Computed values

1. Pt₇Co (#225), spins ferromagnetic: r2SCAN meta-GGA density of states within about 0.4 eV of the Fermi level 0.963 states/eV per atom, spin polarisation near the Fermi level -15.15 %, largest spin moment on one atom 2.363 μB
2. Ag₂Ni₄Mg₅Li₇ (#8), -1% biaxial strain in the (001) plane: r2SCAN meta-GGA density of states within about 0.4 eV of the Fermi level 0.391 states/eV per atom, energy relative to the unstrained cell 1.022 meV/atom, mean in-plane stress, positive in tension -1.076 GPa
3. Nb₁₀Ge₇ (#162): optB86b-vdW density of states within about 0.4 eV of the Fermi level 0.541 states/eV per atom
4. Zr4NiGa (P4/mcc), at 12 GPa: r2SCAN+rVV10 density of states within about 0.4 eV of the Fermi level 1.041 states/eV per atom
5. NbMo3S2Se6 (P3m1): GFN1-xTB (tight binding) (remark: doubtful: it relaxed to a cell whose proportions differ from the given one's by over 8%) density of states within about 0.4 eV of the Fermi level 0.277 states/eV per atom
6. orthorhombic dichromium boride, +1.5% uniaxial strain along [100]: r2SCAN+rVV10 (remark: doubtful: the average over energy may be far from the value at the Fermi level itself, and can even change the other way) density of states within about 0.4 eV of the Fermi level 0.758 states/eV per atom
7. V₄NbZr (#8): DFT (PBEsol) density of states within about 0.4 eV of the Fermi level 1.466 states/eV per atom
8. AuZnAs (F-43m): r2SCAN+D4 density of states within about 0.4 eV of the Fermi level 0.276 states/eV per atom
9. Ga₂Ca₅P₄ (#64), at 4 GPa: DFT (PBEsol) density of states within about 0.4 eV of the Fermi level 0.225 states/eV per atom
10. Sn₂Zr (#141): DFT (PBEsol) density of states within about 0.4 eV of the Fermi level 0.434 states/eV per atom
11. platinum manganese (MnPt) (#123): DFT (PBEsol) density of states within about 0.4 eV of the Fermi level 0.612 states/eV per atom, largest spin moment on one atom 3.449 μB; vs lab value: ordered moment 4.3 μB (tetragonal, for Mn, 290 K)
12. PbIn₃Ru₂ (#53): HSE03+SOC density of states within about 0.4 eV of the Fermi level 0.474 states/eV per atom
13. 4Hc-TaSe2 (P63mc), +1% biaxial strain in the (0001) plane, other dimensions held: rev-vdW-DF2 density of states within about 0.4 eV of the Fermi level 0.686 states/eV per atom, energy relative to the unstrained cell 2.833 meV/atom, mean in-plane stress, positive in tension 2.017 GPa
14. Al₂Ag₃Ta (#194): DFT (PBEsol) density of states within about 0.4 eV of the Fermi level 0.453 states/eV per atom, shear modulus (Hill average) 41.75 GPa, Young's modulus (Hill average) 113.0 GPa, elastic constant C11 217.8 GPa, elastic constant C12 125.5 GPa, elastic constant C13 72.10 GPa
15. MnTi₂F₉ (#164): DFT-LDA density of states within about 0.4 eV of the Fermi level 0.419 states/eV per atom, spin polarisation near the Fermi level 63.54 %, largest spin moment on one atom 4.749 μB
16. Hf₇P₃ (#186): rev-vdW-DF2 density of states within about 0.4 eV of the Fermi level 0.775 states/eV per atom
17. Ni₉Fe₂Si (#123): WC density of states within about 0.4 eV of the Fermi level 0.852 states/eV per atom, spin polarisation near the Fermi level -41.38 %, largest spin moment on one atom 2.873 μB
18. Ni₇Co₅ (#65): DFT (PBEsol) density of states within about 0.4 eV of the Fermi level 1.158 states/eV per atom, spin polarisation near the Fermi level -65.31 %, shear modulus (Hill average) 121.2 GPa, Young's modulus (Hill average) 310.7 GPa, largest spin moment on one atom 1.738 μB, Poisson's ratio (Hill average) 0.281
19. In₃Ni₂Mn (#123): DFT (PBEsol) density of states within about 0.4 eV of the Fermi level 0.547 states/eV per atom, largest spin moment on one atom 3.193 μB
20. Mg6WO8 (Fm-3m): r2SCAN-L density of states within about 0.4 eV of the Fermi level 0.487 states/eV per atom
21. V6MnCo (Cmmm), +0.75% biaxial strain in the (010) plane: HSE06 hybrid DFT density of states within about 0.4 eV of the Fermi level 0.655 states/eV per atom, energy relative to the unstrained cell 2.086 meV/atom, mean in-plane stress, positive in tension 3.599 GPa
22. FeNaH₃ (#194), spins parallel: MGGAC density of states within about 0.4 eV of the Fermi level 0.323 states/eV per atom, spin polarisation near the Fermi level -66.64 %, largest spin moment on one atom 2.097 μB
23. Cr₃Sr₂As₂O₂ (#139), no spin: r2SCAN meta-GGA density of states within about 0.4 eV of the Fermi level 0.916 states/eV per atom
24. In₂Co (#70): vdW-DF-cx density of states within about 0.4 eV of the Fermi level 0.935 states/eV per atom
25. MnGaGe (P4/nmm), spins ferromagnetic: r2SCAN meta-GGA density of states within about 0.4 eV of the Fermi level 0.454 states/eV per atom, spin polarisation near the Fermi level -20.13 %, largest spin moment on one atom 3.315 μB; vs lab value: MnGaGe (Cu2Sb type, P4/nmm): ordered moment 1.66 μB (for Mn, M(I) site)
26. La6As3PSe2 (C2/m): DFT (PBEsol) density of states within about 0.4 eV of the Fermi level 0.323 states/eV per atom, shear modulus (Hill average) 42.38 GPa, Young's modulus (Hill average) 107.0 GPa, Poisson's ratio (Hill average) 0.262, longitudinal speed of sound in a polycrystal 4.602 km/s, transverse speed of sound in a polycrystal 2.614 km/s
27. CuTiO3 (Pnma): DFT (PBEsol) density of states within about 0.4 eV of the Fermi level 0.538 states/eV per atom, spin polarisation near the Fermi level -64.26 %, largest spin moment on one atom 0.572 μB
28. ordered HfTaTe₀.₂₅Se₀.₇₅ (#107): HSEsol density of states within about 0.4 eV of the Fermi level 0.457 states/eV per atom
29. Ti₁₂CO₃N₂ (#35), at 10 GPa: r2SCAN+rVV10 density of states within about 0.4 eV of the Fermi level 0.481 states/eV per atom
30. Ir2Ga5 (C2/c), -3% uniaxial strain along [010]: vdW-DF-cx density of states within about 0.4 eV of the Fermi level 0.185 states/eV per atom
31. Ni₅CoO₈ (#216): DFT (PBEsol) (remark: doubtful) density of states within about 0.4 eV of the Fermi level 0.472 states/eV per atom, spin polarisation near the Fermi level -77.11 %, largest spin moment on one atom 2.234 μB
32. Ba2CoB2O6 (R-3m), +2.4% biaxial strain in the (0001) plane: mBEEF (remark: doubtful: the average over energy may be far from the value at the Fermi level itself, and can even change the other way) density of states within about 0.4 eV of the Fermi level 0.254 states/eV per atom